Simulation summary

UCuAs2 (100) (space group No. 129), 5.9 Å thick film by LDA → density of states within about 0.2 eV of the Fermi level 2.077 states/eV per atom, spin polarisation near the Fermi level 84.23 %, largest spin moment on one atom 1.892 μB
RaAs2O6 (space group No. 162), neutral Vac(As), 27-site supercell by OFR2 → net spin moment of the cell 5 μB, largest spin moment on one atom 0.590 μB